DFT (r2SCAN) run on orthorhombic Pd5Sc2Zn in Pbam, no. 55 finished: plasma frequency = 2.00 eV, rms Fermi velocity = 3.86 ×10⁵ m/s, resistivity times mean free path = 53.5 ×10⁻¹⁶ Ω m², lowest plasma frequency = 1.78 eV, highest plasma frequency = 2.11 eV, resistivity times mean free path along best axis = 46.8 ×10⁻¹⁶ Ω m²
DFT (r2SCAN) run on FeAlAm3S7 in P63 finished: mean Bader charge (Fe) = 1.21 e, mean Bader charge (Al) = 2.35 e, mean Bader charge (Am) = 1.76 e, mean Bader charge (S) = -1.26 e
r2SCAN+rVV10 shifted to the HSE06 gap run on trigonal As3Ba6Br2Cl in P-3m1, no. 164 finished: refractive index at long wavelengths = 2.37, electronic permittivity = 5.63, refractive index at 589 nm = 2.73, birefringence at long wavelengths = 0.019, birefringence at 589 nm = 0.001, onset of direct absorption at 1 per μm = 1.78 eV
DFT (r2SCAN) run on tetragonal BaMg6Si2 in P4/mmm, no. 123 finished: states at the Fermi level per eV per atom of its element (Ba 5d) = 0.48, states at the Fermi level per eV per atom of its element (Si 3p) = 0.24
DFT (r2SCAN) run on hexagonal CuLi2P in P63/mmc, no. 194 finished: states at the Fermi level per eV per atom of its element (Cu 3d) = 0.077, states at the Fermi level per eV per atom of its element (P 3p) = 0.17
DFT (r2SCAN) run on orthorhombic Ba3Sn13 in Amm2, no. 38 finished: states at the Fermi level = 0.47 per eV per atom
r2SCAN+rVV10 run on trigonal Ba2Pt in P-3m1, no. 164 finished: resistivity times mean free path along worst axis = 37.5 ×10⁻¹⁶ Ω m²
DFT (r2SCAN) run on La2Pd2Si in Immm finished: elastic constant (C11) = 147 GPa, elastic constant (C12) = 61.7 GPa, elastic constant (C13) = 79.8 GPa, elastic constant (C22) = 143 GPa, elastic constant (C23) = 67.4 GPa, elastic constant (C33) = 128 GPa